Computed values

Al2HfN3 (space group P3m1) by r2SCAN => formation energy per atom -1.70 eV per atom
La5Cu4GaAl15 (space group I4) by r2SCAN => formation energy per atom -0.52 eV per atom
Sr3Cr4O12 (space group Im-3m) by PBEsol => formation energy per atom -2.29 eV per atom
Mg2Cr2S5 (space group C2/m) by r2SCAN+rVV10 => formation energy per atom -1.32 eV per atom
AgCuRhTiO4 (space group P2_1/c) by r2SCAN+U => formation energy per atom -1.59 eV per atom
Ru3V2O10 (space group P4_2/mnm) by r2SCAN+rVV10 => formation energy per atom -1.79 eV per atom
Ca2Mg3CdNiS7 (space group P1) by r2SCAN => formation energy per atom -1.52 eV per atom
NaAl(CO3)2 (space group R-3) by r2SCAN => formation energy per atom -2.09 eV per atom
Ni2NbO5 (space group P-1) by r2SCAN+U => formation energy per atom -1.81 eV per atom
WNF (space group P4/nmm) by r2SCAN => formation energy per atom -1.27 eV per atom
Ca2SBr2 (space group P-3m1) by r2SCAN+rVV10 => formation energy per atom -2.36 eV per atom
Hf2WO7 (space group P-1) by r2SCAN+rVV10 => formation energy per atom -3.21 eV per atom
LaBiSbO6 (space group C2/c) by r2SCAN+rVV10 => formation energy per atom -2.11 eV per atom
HfNiAs2 (space group P-3m1) by r2SCAN+rVV10 => formation energy per atom -0.72 eV per atom
Li23PdTe12 (space group Pmm2) by r2SCAN => formation energy per atom -1.13 eV per atom
Mg3V7Si5O20 (space group C2/m) by r2SCAN+U => formation energy per atom -2.76 eV per atom
SrMoSiO6 (space group P2) by r2SCAN => formation energy per atom -2.79 eV per atom
ordered Ga0.5Al0.5Te (space group Cmc2_1) by r2SCANh => formation energy per atom -0.51 eV per atom
Na2HgTe2 (space group I-42d) by r2SCAN+rVV10 => formation energy per atom -0.74 eV per atom
VSi2N4 (space group P6_3/mmc) by r2SCAN => formation energy per atom -1.15 eV per atom
Li4ZnTi8V4N17 (space group I4/m) by PBEsol => formation energy per atom -1.35 eV per atom
TeS7 (space group P21/c) by r2SCAN+rVV10 => formation energy per atom 0.04 eV per atom
CuTiO2 (space group Imma) by r2SCAN+U => formation energy per atom -2.40 eV per atom
SrCr3Ga5 (space group P4/nmm) by r2SCAN => formation energy per atom -0.20 eV per atom